First-principles data

At the r²SCAN+rVV10 on r²SCAN geometries level, the recoil ejection of Au from the surface of clean Au(111) (kick along the outward normal to the Au atom, which has 9 Au-Au bonds to the surface and is outermost, 0.87 nm² cell at 0 K) (remark: the same calculation in r2SCAN missed its lab check on differences between elements' cohesive energies) shows an energy to remove a neutral Au atom to infinity without relaxation of 4.55 eV.

At the r²SCAN ΔSCF level, tellurium at the oxygen position in bixbyite In₂O₃ (Ia3̄, No. 206) (charge +2, atom: O with 1 Te at 1.97 Å and 3 In at 2.24 to 2.40 Å, 2.0 Å from the defect) (remark: such values missed their lab check) shows a ΔE_B(O 1s) relative to the perfect crystal of 1.82 eV, an O 1s BE shift due to initial-state effects, relative to the perfect lattice of 2.01 eV and a final-state contribution to the O 1s core-level shift relative to the perfect crystal of -0.19 eV.

At the binary-encounter-Bethe (BEB) theory on Hartree-Fock orbitals with an ωB97M-V threshold level, gaseous Ga(MeCp)Me2 (name: dimethyl(methylcyclopentadienyl)gallium) (remark: not checked against measurements) shows a peak electron-impact TICS of 22.5 Å² and an electron ionization (EI) cross-section peak energy of 73 eV.

At the GGA-PBEsol level, perovskite CaTiO3 with 1 La for Ca and 1 N for O in 8 formula units (lowest arrangement found, stress-free, space group P1, pseudocubic axes a ≤ b ≤ c) (remark: the same calculation in PBEsol on the r2SCAN+rVV10 structure missed its lab check) shows an ε_∞,aa of 6.32, a clamped-ion permittivity along the b axis of 6.31 and a c-axis electronic dielectric constant of 6.66.

At the LAK on r²SCAN geometries level, an O atom (bonded to 2 In and 2 Zn; 3.87 Å from the defect) at interstitial H (charge +1; as a hydroxyl; nearest metals Zn at 2.4 Å, In at 2.6 Å, Zn at 2.6 Å, Ga at 2.7 Å and In at 2.8 Å) in amorphous oxide with a metal composition of In:Ga:Zn = 2:1:1 (remark: such values missed their lab check; a learned potential made the glass; includes a lasting rearrangement of the glass) shows a C_Q(¹⁷O) of 3.31 MHz.

According to RPBE on rescaled rev-vdW-DF2 geometries, substitutional Br at the Co site 4.1 Å below the Al/Co-terminated CoAl(110) surface (remark: the same calculation in rev-vdW-DF2 missed its lab check on pure metals) has a substitution energy with Br referenced to HBr(g) − ½ H₂(g) and Co to ferromagnetic bulk Co of 5.96 eV.

At the DD-PBE0 level, Cl on O's site in amorphous Ga-Zn oxide (Ga:Zn = 5:1) (at an O site originally bonded to Ga at 1.87 Å, Ga at 1.93 Å, Ga at 1.95 Å) (remark: a learned potential made the glass; not checked against measurements; one site in one model; includes a lasting rearrangement of the glass) shows a (−/+) charge transition level below the CBM of 0.50 eV.

At the scalar-relativistic LDA level, an isolated pair of neutral Br and Hg atoms (lowest electronic state found, classical scattering by the repulsive part of the potential, by centre-of-mass energy) (remark: not checked against measurements) shows a momentum-transport cross section for collisions at 100 eV of 5.05 Å², a momentum-transport cross section for collisions at 300 eV of 3.29 Å², a momentum-transport cross section for collisions at 1000 eV of 1.89 Å² and a momentum-transport cross section for collisions at 3000 eV of 1.04 Å².

At the PBEsol on HSE06 geometries level, an oxygen vacancy defect in α-Al₂O₃ (R3̄c, No. 167) (charge +1, spin 1/2, about C2 symmetry, nucleus: Al with 5 O at 1.79 to 1.96 Å, 2.94 Å from the atom with the most spin, mean of 2 alike) shows a ²⁷Al C_Q of 4.97 MHz and a N↑ − N↓ in the atom's Voronoi cell of 0.107 electrons.

According to DD-r²SCAN, sulfur at the oxygen position in InGaZnO₄ (P2/m, No. 10) (cation-ordered structure, O site coordinated by 2 Ga + 2 Zn, average distance 2.03 Å, total magnetic moment 1 μB for q = +1 and 0 μB for q = 0, metastable configuration for q = 0) (remark: one charge is never the lowest (negative U)) has a (0/+) charge transition level above the VBM of 1.35 eV and a (0/+) charge transition level below the CBM of 2.73 eV.

At the rev-vdW-DF2 level, the band of the antisymmetric Si-H stretch of SiH3 bonded to Si (one mode per cell) at the reacting site before the step SiH3* → SiH* + H2(g) (at two bonded surface atoms (Si-SiH3 and Si-H)) on otherwise H-passivated (110) surface of Si (cell covering 1.3 square nanometres) shows a harmonic frequency of 2131 cm^-1.

At the r²SCAN+rVV10 level, a single W adatom on a pseudomorphic W monolayer on Ta(110) (remark: not checked against measurements; the added element's arrangement is assumed) shows a ΔE_hop, easy direction of 1.197 eV.